First-principles data

With r2SCAN + transition-state theory, we obtain for interstitial H in amorphous In-Ga-O with an In/Ga atomic ratio of 1/5 (180-atom sample no. 7) (remark: a learned potential made the glass; not checked against measurements) a D(H⁺)/D(D⁺) at 100 °C of 1.4, a D(H⁺)/D(D⁺) at 200 °C of 1.5, a D(H⁺)/D(D⁺) at 300 °C of 1.4 and a D(H⁺)/D(D⁺) at 400 °C of 1.4.
With HSE06 ΔSCF on r2SCAN+rVV10 geometries, we obtain for a Hf atom (in C9H17HfN2; bonded to 2 N and 5 C, and to O of the surface) of the adsorbed product of the step O-H* + HfCp(NMe2)3 → O-Hf(C5H5)(NMe2)2* + HNMe2 on α-cristobalite SiO2(101) with 4.9 single silanols per nm² (coverage 0.61 per nm²) (remark: not checked against measurements; the product may have lower forms; less sure for a transition metal in a compound) a Hf 4f7/2 BE shift vs. Hf bound to 3 N and 5 C in CpHf(NMe2)3 vapor of 0.89 eV.
Calculations on the vacancy-vacancy pair (v_O–v_O) in periclase (magnesium oxide) (charge +1, spin 1/2, about D2h symmetry, nucleus: Mg with 5 O at 2.05 to 2.10 Å, 3.09 Å from the atom with the most spin, mean of 4 alike) with DD-PBE0 on HSE06 geometries (remark: the isotropic part lacks core polarization) yield a ²⁵Mg isotropic hyperfine coupling constant of -7.84 MHz and an anisotropic ²⁵Mg hyperfine coupling constant b (A∥ = a + 2b) of -0.96 MHz.
With r²SCAN, we obtain for an O atom (bonded to 1 In, 1 Ga and 3 Zn; 2.63 Å from the defect) at interstitial H (charge -1; as H on metal; nearest metals Zn at 1.7 Å, Zn at 1.8 Å, In at 2.2 Å, Zn at 2.5 Å and In at 3.2 Å) in InGaZnO₄ with an amorphous structure (remark: not checked against measurements; a learned potential made the glass; usually not the lowest form at this charge; without the cell's charged background, about 0.2 eV higher per unit of positive charge; with the core hole its sign may differ) an initial-state ΔBE(O 1s) vs. the O mean in the defect-free film of -0.13 eV and a change in the atom's initial-state O 1s binding energy on introducing the defect of -0.35 eV.